Calculated properties

crystal	symmetry	method	result
Sn4AuPd3La2	P-4m2	DFT (r2SCAN)	real dielectric function ε1(633 nm) -5.0; Im(ε) at 633 nm 16
PuMgRbCl6	P-31c	r²SCAN+U	volume 32.5 A^3/atom
Mg2NH	I4_1/amd	r²SCAN shifted to the HSE06 gap	RI (long-wavelength limit) 2.11; electronic dielectric constant 4.47; refractive index at 589 nm 2.20; long-wavelength birefringence 0.040; birefringence (λ = 589 nm) 0.043; Abbe coefficient 18
YPt3Sn	I4mm	DFT (r2SCAN)	shear modulus of elasticity 44.3 GPa; Young modulus 118 GPa; Poisson coefficient 0.34; density 13 g/cm³; bulk modulus under hydrostatic loading 120 GPa; A^U 0.47
Ba4Rh3ZrO12	R-3m	DFT (r2SCAN)	partial DOS of Ba 5d states at EF per eV and Ba atom 0.045; partial DOS of Rh 4d states at EF per eV and Rh atom 1.06; partial DOS of Zr 4d states at EF per eV and Zr atom 0.015; partial DOS of O 2p states at EF per eV and O atom 0.28
Al2FeSe3S	P1	DFT (r2SCAN)	elastic constant C44 35.6 GPa; elastic constant C55 35.3 GPa; elastic constant C66 32.8 GPa; elastic constant C14 1.0 GPa; elastic constant C15 -2.9 GPa; elastic constant C16 1.8 GPa
Zn2Mg3Sr4	C2/m	DFT (r2SCAN)	elastic constant C44 16.2 GPa; elastic constant C55 10.1 GPa; elastic constant C66 20.8 GPa; elastic constant C15 -1.4 GPa; elastic constant C25 -1.5 GPa; elastic constant C35 4.0 GPa
C14H8Cl2O2	P2/c	r²SCAN+rVV10	elastic constant C44 3.5 GPa; elastic constant C55 7.7 GPa; elastic constant C66 6.1 GPa; elastic constant C15 -1.8 GPa; elastic constant C25 -1.0 GPa; elastic constant C35 -3.4 GPa